{"compound": "GeSi2O6", "space_group": "C222", "system": "-2% biaxial strain in the (100) plane", "method": "optB88-vdW", "electron band mass [m0]": 0.55}
{"compound": "trigonal TaSi2CGe2", "space_group": "P3m1, trigonal", "method": "PET-OMat-S (machine-learned potential)", "remark": "without LO-TO splitting", "ω_max(Γ) [cm^-1]": 742}